Computed values

At the r²SCAN level, Al3BiAsSb in P3m1 (remark: doubtful: the gap is so narrow that the bands may be inverted) shows an electron effective mass m* of 0.08 m_0.

At the r²SCAN level, titanium dioxide in Pnma ([100], [010] shear strain component = +1.5%) shows an electron effective mass m* of 2.28 m_0. In the lab, unstrained TiO2 (anatase, I41/amd) shows an electron mass of 1 m_e (single crystal).